Computed values

Crystal  Space group  Functional  Result  experiment
monoclinic lanthanum sulfide bromide  P21/c  r2SCAN+D4  density 4.68 g/cm3; formation energy ΔEcp relative to the most competing phases -9 meV per atom  LaSBr (CeSI type, orthorhombic, Pbca): density 4.72 g/cm³ (X-ray density)
tetragonal PbHBr  P4/nmm  DFT-HSE06  theoretical bandgap 1.9 eV  -